VASP (PBEsol, Makov-Payne) gives fourfold vacancy beside Sr in polar HfO2 at Δμ(O) = −3 eV a depth of the first electron of 1.27 eV, an optical depth of the first electron of 2.41 eV and a correlation energy U of 0.336 eV.